At the r2SCAN+rVV10 with HSE06 band edges level, cubic GaSb (100) on a cubic InP (100) substrate, fit 2 shows a valence band offset (GaSb relative to InP) of 1.04 eV.

According to r2SCAN+rVV10 with dielectric-dependent hybrid r2SCAN band edges, cubic CuI (110) on a cubic InAs (110) substrate (remark: not checked against measurements) has a valence band offset (CuI relative to InAs) of -0.37 eV and a conduction band offset (CuI relative to InAs) of 2.28 eV.

According to r2SCAN+rVV10 with HSE06 band edges, I-42m Cu2ZnGeSe4(101) on P63/mmc GaSe(0001) has a valence band offset (Cu2ZnGeSe4 relative to GaSe) of -0.16 eV and a conduction band offset (Cu2ZnGeSe4 relative to GaSe) of -1.16 eV.

At the r2SCAN+rVV10 with dielectric-dependent hybrid r2SCAN band edges level, tetragonal ZnSnAs2 (100) on a cubic GaAs (100) substrate, fit 2 (remark: not checked against measurements) shows a valence band offset (ZnSnAs2 relative to GaAs) of 0.14 eV and a conduction band offset (ZnSnAs2 relative to GaAs) of -0.58 eV.